Calculated properties

A Ga atom (with a share of the trapped electrons; neighbours O at 1.87, 1.89 and 1.92 Å; nearest metal Zn at 2.46 Å; 3.07 Å from the defect) at interstitial H (charge -1; as a hydroxyl; nearest metals Zn at 2.7 Å, In at 2.7 Å, Ga at 3.0 Å, Ga at 3.1 Å and In at 3.2 Å) in a-InGaZnO4 (low density, 5.24 g/cc) was studied in r2SCAN ΔSCF (remark: not checked against measurements; a learned potential made the glass; metals trap two of the electrons, and in HSE06 such forms are almost never as stable as charge +1; includes a lasting rearrangement of the glass; without the cell's charged background, about 0.2 eV higher per unit of positive charge), where its ΔBE(Ga 2p) relative to the Ga mean in the defect-free film equals -0.25 eV.
a pair of neutral He and Be atoms in vacuum (spin-polarized (unrestricted), lowest state found) was studied in scalar-relativistic r2SCAN, where its ⟨S²⟩ at 1.2 Å equals 0.00, its ⟨S²⟩ at 1.3 Å equals 0.00, its ⟨S²⟩ at 1.4 Å equals 0.00, its ⟨S²⟩ at 1.5 Å equals 0.00, its ⟨S²⟩ at 1.6 Å equals 0.00 and its ⟨S²⟩ at 1.8 Å equals 0.00.
Within HISS, a Ga vacancy with added 2 H near the interface of amorphous SiO2 on amorphous InGaZnO4 (2.6 Å into the amorphous InGaZnO4 from interface 1) (remark: one site in one model; the defect moves or rebonds away from this site; includes a wider rearrangement of the stack; not checked against measurements) is found to have a total binding energy with respect to 2 isolated H atoms (positive = stable), with the charge state held at +2 of 8.57 eV.
N-substituted m-phase Hf0.5Zr0.5O2 (P21/c) with an anion-site N fraction of 3.12% and a compensating O-vacancy fraction of 1.56% (unstressed, disorder represented by a single Hf16Zr16O61N2 quasirandom cell) was studied in r2SCAN+rVV10 (remark: not checked against measurements), where its polycrystalline bulk modulus in the Hill approximation equals 200 GPa and its polycrystalline shear modulus in the Hill approximation equals 98 GPa.
Within r2SCAN+rVV10, the reaction Si-O + H2 → Si-H + H-O of one molecule with one Si-O bond in amorphous SiO2 with one OH group to six Si (modelled as Si36O75H6) (at one 1.63 Å bond picked for a low transition state, with the attacked Si bonded to 4 O, and the leaving O to 2 Si at an angle of 138° to the bond) (remark: barely checked against measurements; the glass is a bond-switching model; probably about 0.2 eV too low, to judge by coupled cluster on molecules) is found to have an energy of the activated complex relative to the free gas and the bare glass of 2.05 eV and an energy barrier relative to the most stable pre-reaction complex at the bond of 2.16 eV.
A surface N atom (bonded to H and 3 Ti; level with the surface's top heavy atom; one of 12 alike) of TiN(111), with a full layer of NH in the places of the next N was studied in RPBE ΔSCF on r2SCAN+rVV10 geometries (remark: its lab check passed, but had no case like this; an idealized termination), where its N 1s binding energy (referenced to the Fermi level, calibrated to one measured line) equals 396.50 eV and its N 1s binding energy shift relative to the substrate peak equals -0.72 eV.
Within PBEsol, a Ge substitutional on B in c-BP (net charge +1 e) (remark: from a small supercell, whose images affect the defect strongly) is found to have a germanium–phosphorus distance for the 4 closest phosphorus neighbors of 2.21 Å and a k_stretch(Ge–P) for the 4 nearest P atoms of 14.3 eV/Å².
Within RPBE, regular Al-O bond near the a-Al2O3/a-InGaZnO4 interface (0.3 Å into the amorphous InGaZnO4 from interface 1, total charge 0, reaction: among the atoms of Al-O + H2, a step that breaks In-O, Zn-O, Zn-O and H-H and forms Zn-O, Zn-H, Zn-O and O-H) (remark: one path at one site in one model; a more direct path may be much lower; not checked against measurements) is found to have a forward energy barrier of 1.67 eV and a back-reaction barrier, E_b,rev of 0.85 eV.
Within transition-state theory on r2SCAN+rVV10, the reaction C2H5O* + H2O → EtOH + OH* at a full inhibitor layer of ethanol (bound by EtOH → C2H5O* + ½ H2; 4.7 per nm²) on bare copper(111) (in-plane cell area 1.48 nm², pressure of the gas 10 Pa) (remark: this method missed its lab check on layers' densities and losses; includes a rearrangement of the surface) is found to have an Arrhenius activation energy at 250 °C, relative to the adsorbed state of 0.32 eV, a log10 A (s⁻¹), reaction from the adsorbed state, 250 °C of 13.7 and a log10 of the rate constant from the adsorbed state in s⁻¹ at 250 °C of 10.5.
Within r2SCAN ΔSCF on r2SCAN+rVV10 geometries, a surface O atom (bonded to 2 Hf, and to O of the adsorbate; 2.2 Å below the adsorbate-free surface's top heavy atom) beside adsorbed atomic O on amorphous HfO2 with 6.7 OH per nm² (coverage 0.84 per nm²) (remark: its lab check passed, but had no case like this; one small patch, and a learned potential made the glass; a bond of the surface opens) is found to have an initial-state contribution to the O 1s core-level shift relative to the substrate peak of 1.75 eV.
tetragonal (P42/nmc) Hf0.5Zr0.5O2 with Ga on 6.25% of the cation sites and compensating vacancies on 1.56% of the O sites (clamped to the polar phase's (001) plane at -2% biaxial strain, in its own lowest orientation, one quasi-random Hf15Zr15Ga2O63 cell) was studied in r2SCAN+rVV10 (remark: this method missed its lab check; the tetragonal cell is distorted, and is tetragonal only on average), where its mean static k value at fixed strain equals 33.4, its out-of-plane static dielectric constant at fixed strain, with the fourfold axis along the film normal equals 18.8, its minimum principal value of the static relative permittivity tensor at fixed strain equals 18.8, its intermediate principal component of the static permittivity tensor (clamped) equals 34.7 and its highest principal component of the static clamped-strain permittivity equals 46.7.
Within r2SCAN, w-Al0.75Sc0.25N:(Zn,O) with Zn substituting 2.08% of cations and O substituting 2.08% of anions (σ = 0, Al35Sc12ZnN47O SQS (one configuration), homogeneous P reversal, wurtzite → h-BN-like → inverted wurtzite) is found to have a spontaneous polarisation along c, taken as half the switched charge of 117.5 μC/cm2.
Within PBE0-D3(BJ), the gas-phase reaction AsH2(NEt2) → AsH2(NHEt) + C2H4 (remark: not checked against measurements) is found to have a heat of reaction at 298 K (ΔH, negative if exothermic) of 85.6 kJ/mol and a reaction entropy at 298 K and 1 bar of 165 J/(mol K).
Within PBEsol, Si lattice sites left vacant at random in cubic Mo3Si (space group Pm-3n, no. 223) (Si-site fraction 48%, overall site fraction 12.0/100) is found to have an atomic RMSD from ideal lattice sites of 0.07 Å and a largest principal strain against the perfect crystal at equal volume (in any cell, uncertain by up to 2 points) of 0.5 %.
Within B3LYP-D4/C-PCM, aqueous-phase scission of the silicon–germanium bond in SiH2(GeH3)-GeH3 (a molecular model for SiGe) by H3PO4 (microsolvated by 3 additional H2O, c(etchant) = 1 mol/L, direct path without an adduct) (remark: this method missed its lab check; ωB97M-V's barriers for Ge and SiGe are far above those from measured etch rates) is found to have a G(top) − G(bottom) at 25 °C for the two points that set the ωB97M-V barrier of 124.6 kJ/mol.
The reaction [C4H7O2]* + Ru(EtCp)2 → EtCp* + [C4H7O2]Ru(EtCp) (Ru(EtCp)2 = bis(ethylcyclopentadienyl)ruthenium) at a full inhibitor layer of butanoic acid (bound by nPrCOOH + OH* → C4H7O2* + H2O; 0.7 per nm²) on SiOCH, modeled as methylated amorphous SiO2 with 2.8 Si-CH3 and 1.4 OH per nm² (in-plane cell area 1.45 nm², pressure of the gas 10 Pa) was studied in transition-state theory on rev-vdW-DF2//r2SCAN+rVV10 (remark: not checked against measurements; a higher saddle may lie on the way; from a constrained structure, not a true saddle; one patch of a glass that a learned potential made; the slab may have a lower form; with estimated vibrations), where its log10 of the rate constant from the adsorbed state in s⁻¹ at 250 °C equals -14.5.
missing O atom near the interface of amorphous HfO2 with amorphous Al2O3 (a-Al2O3 side, 0.3 Å from interface 2, local coordination 1 Al + 2 Hf) was studied in HSE06 (remark: one site in one model; shallow levels aren't counted; the defect moves or rebonds away from this site; a lower structure may be missing), where its q(E_F = E_VBM), a-HfO2 equals 2 e and its equilibrium charge state at E_F = E_C in a-HfO2 equals 0.00 e.
the reaction Ti(CH3)2Cp2(g) + 3 Al(C2H5)3(g) → Al3Ti(s) + 12/5 CpH(g) + 9 C2H4(g) + 53/10 H2(g) was studied in CCSD(T) with measured sublimation enthalpies and rev-vdW-DF2's formation energy of the solid, where its ΔH_298K for the reaction equals 8.17 eV.
The reaction BuSH → C4H9S* + H* (by C-H scission; BuSH = butanethiol) on bare TiC(100) surface (surface cell area 1.21 nm²) was studied in optB88-vdW//r2SCAN+rVV10 (remark: not checked against measurements), where its reaction energy from the separated reactants to the adsorbed products equals 0.05 eV.
the gas-phase dissociation InCl(NEtMe)⁺ (rearranged) → In(NEtMe) + Cl⁺ was studied in ωB97M-V//ωB97X-D3(BJ) (remark: not checked against measurements; the ion is at best metastable), where its dissociation energy D_0 equals 8.44 eV.
the second intermediate in the aqueous cleavage of the Si-H bond of SiF3-H by F⁻ (3 further explicit waters, etchant at 1 mol/L, associative path; at this point: adduct) was studied in B3LYP-D4/C-PCM, where its internuclear distance of the scissile Si–H bond to the leaving group equals 1.493 Å, its internuclear separation R(Si–O) of the new bond equals 2.007 Å and its angle between the newly bound group and the leaving group at the reaction center equals 86 degrees.
the reaction cyclo[C(C)CCC(CC)CHCH]* → cyclo[C(C)CCC(C)CHCH]* + C* on Ru(10-15) was studied in r2SCAN+rVV10//rev-vdW-DF2 (remark: not checked against measurements), where its reaction energy at infinite separation of the adsorbed species equals 0.05 eV.
Within RPBE//rev-vdW-DF2, the reaction CH2CHN(CH2)CH2* → CH2CHNCH2* + CH2* on Si-terminated NiSi2(111) is found to have a forward activation barrier from the adsorbed reactant of 1.39 eV.
the Σ83 (119)[1-10] symmetric tilt grain boundary in fcc Ag was studied in LAK + Landauer transport (remark: the same calculation in r2SCAN missed its lab check; may include another fault beside the boundary; a lower structure may exist), where its specific resistance equals 0.0919 fΩ m², its mean reflection coefficient for electrons equals 7.34 % and its Landauer conductance divided by cross-sectional area equals 0.7988 ×10¹⁵ S/m².
Within r2SCAN, oxygen vacancy in TiN(111)/a-HfO2/TiN(111) stack with 5.2 extra O atoms per nm² (in the a-HfO2 dielectric, 7.3 Å from the terminating plane of the electrode at interface 1, first shell of 3 Hf, density per area 8.6×10¹³ cm⁻²) (remark: one site in one model; another charge is nearly as low) is found to have a shortest distance across the vacancy, Hf-Hf of 3.00 Å.
The etch step (*Si)(*SiH)SiF2 + HF(g) + HF(g) → (*SiH)SiF3 + *SiH + HF(g) (HF breaking the Si-Si back bond, with a second HF as the proton's relay; once the site has reacted with 1 HF) on (110) surface of silicon with every outermost atom terminated by a single hydrogen atom (cell area 1.25 nm²) was studied in transition-state theory on HSE06-D3(BJ)//r2SCAN+rVV10 (remark: r2SCAN+rVV10 missed its lab check on barriers; a higher saddle may lie on the way), where its log₁₀[k(25 °C)/s⁻¹] for reaction from the adsorbed complex equals -11.6, its log₁₀[k(250 °C)/s⁻¹] for reaction from the adsorbed complex equals -1.3 and its log₁₀[k(600 °C)/s⁻¹] for reaction from the adsorbed complex equals 4.2.
CF2 adsorbed on diamond(100)-(2×1), with one H on each dimer atom (coverage 0.99 per nm², intact) was studied in r2SCAN+rVV10, where its shortest nonbonded distance from C of the adsorbed species to H of the substrate surface equals 2.28 Å and its maximum adsorption-induced C–F bond length change equals 0.003 Å.
An O atom (of a hydroxyl; neighbours Ga at 1.90 Å (which has 4 O), Zn at 2.08 Å (4 O), Zn at 2.18 Å (4 O); H at 1.005 Å; 1.01 Å from the defect) at interstitial H (charge -1; as a hydroxyl; nearest metals Ga at 2.3 Å, Zn at 2.4 Å, Zn at 2.7 Å, Zn at 2.8 Å and In at 3.0 Å) in amorphous mixed oxide of indium, gallium and zinc in the atomic proportions 1:3:6 was studied in HSE06 ΔSCF on r2SCAN geometries (remark: a learned potential made the glass; metals trap two of the electrons, and in HSE06 such forms are almost never as stable as charge +1; without the cell's charged background, about 0.2 eV higher per unit of positive charge), where its ΔBE(O 1s) relative to the O mean in the defect-free film equals 2.07 eV.
Within r2SCAN, an O atom (bonded to 1 In and 3 Zn at 1.91 to 2.15 Å) in amorphous mixed oxide of indium, gallium and zinc in the atomic proportions 2:1:2 (melt-quench model no. 3, without defects) (remark: such values missed their lab check; a learned potential made the glass; the sign means little, as η is near 1) is found to have a C_Q(¹⁷O) of 2.49 MHz and an EFG tensor asymmetry of 0.90.
breakdown of Ir(CH2CHCH2)(CO)3 already adsorbed on Al/Ir-terminated IrAl(110) into Ir(CO)3* and CH2CHCH2* was studied in rev-vdW-DF2, where its breaking Ir-C bond distance at the TS equals 3.47 Å, its TS imaginary mode frequency with a frozen slab (absolute value) equals 49 cm⁻¹, its Q_ads^TS (Bader, net) equals -1.25 e and its zero-point vibrational energy correction to the forward reaction barrier equals -0.05 eV.
(Y_Hf, V_O) defect pair at the 180° domain wall parallel to (100) in the polar orthorhombic Pca2₁ phase of Hf0.5Zr0.5O2 (tetragonal pattern maintained, in-register polar layers, cation planes alternating along the c axis, defect charge +1, sites (0, 0, 0) and (0.25, -0.25, -0.25) in nonpolar parent coordinates, O site with CN = 3, DW area per defect 51 Å², DW motion keeping each O in its cation tetrahedron) was studied in HSE06 on r2SCAN+rVV10 geometries (remark: not checked against measurements; depends on the cell's width), where its energy barrier for moving the defect-free domain wall over the same wall area equals 0.297 eV.
Within LAK on r2SCAN geometries, a Zn atom (neighbours O at 1.93, 1.95, 2.01 and 2.19 Å; nearest metal Zn at 2.70 Å; 2.62 Å from the defect) at interstitial H (charge 0; as H on metal; nearest metals Zn at 1.8 Å, Zn at 2.0 Å, In at 2.4 Å, Zn at 2.6 Å and In at 3.0 Å) in amorphous mixed oxide of indium, gallium and zinc in the atomic proportions 1:1:4 (remark: a learned potential made the glass; the structure isn't a minimum in HSE06; the isotropic part lacks core polarization; this form is never the stable one in HSE06) is found to have an A_iso(⁶⁷Zn) of -13.1 MHz, a principal ⁶⁷Zn hyperfine coupling constant of smallest magnitude of -12.7 MHz, a ⁶⁷Zn hyperfine tensor eigenvalue of second-largest magnitude of -13.1 MHz and a ⁶⁷Zn HFC tensor principal value of greatest magnitude of -13.7 MHz.